DFT-r2SCAN predicts that VPd2Zn [P4/mmm] has a lattice constant a of 2.745 Å and a lattice constant c of 7.379 Å.
DFT-r2SCAN predicts that the β-CsBiS<sub>2</sub> (001) surface (3.6-Å-thick slab) has a calculated smallest direct gap of 2.443 eV. As measured, bulk CsBiS2 (β, CsSbS2 type, P21/c) has a band gap of 1.43 eV.
TM gives a neutral Y self-interstitial (Y<sub>i</sub>) in Chevrel-phase YMo<sub>6</sub>Se<sub>8</sub> (30-site supercell, all Δμ = 0 relative to the elemental phases) (remark: doubtful: it includes the strain energy of another functional's geometry) a formation energy of -1.12 eV.
DFT-r2SCAN gives a neutral As vacancy (VAs) (site 3 of 4) in In<sub>7</sub>GaP<sub>2</sub>As<sub>6</sub> [#25] (32-atom supercell) a mean outward shift of the defect site's first shell of neighbours of -0.160 Å and a largest shift of a host atom of 0.655 Å.
DFT-HSE06 predicts that Y<sub>4</sub>BSe<sub>3</sub> [#65] has an elastic Debye temperature of 369.7 K.
PET-OMAD-S (machine-learned potential) gives NbRuAl<sub>2</sub> [#123] an elastic constant C44 of 108.3 GPa and a Poisson's ratio (Hill average) of 0.269.
DFT-PBEsol gives Zn substituting for Cu (next to 8 Cu and 4 Pt) in Pt2AuCu5 [I4/mmm] (1 in 20) a density of states within about 0.4 eV of the Fermi level of 0.409 states/eV per atom.
MACE-MPA-0 (machine-learned potential) predicts that a substitutional Se impurity at the P site (SeP) (site 3 of 10) in SrSi<sub>7</sub>P<sub>10</sub> [#1] (1 out of 20) has a substitution energy of 0.17 eV.